{"compound": "the aqueous cleavage of the Ge-Si bond of GeH(SiH3)(OH)-SiH3 (a cluster model of SiGe) by water (helped by NH3)", "system": "3 further explicit waters, etchant at 1 mol/L, associative path", "method": "ωB97M-V/SMD//B3LYP-D4", "remark": "this method missed its lab check", "electronic energy of the exit-channel complex relative to the separated-reactant asymptote [kJ/mol]": -45.8}
{"compound": "cleavage of the Si–O bond by HF in water for the Si(OH)F2-OSiH3 cluster model of SiO2", "system": "1 M etchant, 6 more waters treated explicitly, associative channel", "method": "ωB97M-V/SMD//B3LYP-D4", "remark": "this method missed its lab check", "electronic energy of the exit-channel complex relative to the separated-reactant asymptote [kJ/mol]": -53.0}
{"compound": "splitting of the Si–N linkage of Si(NHSiH3)(NH2)2-NH2 (a molecular model of silicon nitride) by a pair of HF molecules in aqueous media", "system": "extra explicit H2O: 3, etchant: 1 mol/L, preassociated, mechanism: associative", "method": "ωB97M-V/SMD//B3LYP-D4", "remark": "this method missed its lab check", "electronic energy of the exit-channel complex relative to the separated-reactant asymptote [kJ/mol]": -211.5}
{"compound": "Ge–Ge bond rupture on NH2O⁻ attack in aqueous medium (germanium represented by the cluster Ge(OH)3–GeH3)", "system": "1 M etchant, 3 more waters treated explicitly, associative channel", "method": "ωB97M-V/SMD//B3LYP-D4", "remark": "this method missed its lab check", "electronic energy of the exit-channel complex relative to the separated-reactant asymptote [kJ/mol]": -86.5}
{"compound": "the aqueous cleavage of the Ge-O bond of Ge(OH)-OGeOH (a cluster model of GeO) by HF", "system": "3 further explicit waters, etchant at 1 mol/L, associative path", "method": "ωB97M-V/SMD//B3LYP-D4", "remark": "this method missed its lab check", "electronic energy of the exit-channel complex relative to the separated-reactant asymptote [kJ/mol]": -83.3}
{"compound": "the aqueous cleavage of the Si-O bond of Si(OH)3-OGa(OH)2(H2O) (a cluster model of a silicate of Ga) by HF", "system": "3 further explicit waters, etchant at 1 mol/L, associative path", "method": "ωB97M-V/SMD//B3LYP-D4", "remark": "this method missed its lab check; includes the metal's uptake of water; the metal may hold too few waters; forms with a further bridge, which can be much lower, were left out", "electronic energy of the exit-channel complex relative to the separated-reactant asymptote [kJ/mol]": -81.7}
{"compound": "the aqueous cleavage of the Si-N bond of Si(NH2)2(OH)-NHSiH3 (a cluster model of silicon nitride) by HF2⁻", "system": "no further explicit waters, etchant at 1 mol/L, associative path", "method": "ωB97M-V/SMD//B3LYP-D4", "remark": "this method missed its lab check; with so few waters the separated reactants lie too high, so the etchant seems too reactive", "electronic energy of the exit-channel complex relative to the separated-reactant asymptote [kJ/mol]": -92.5}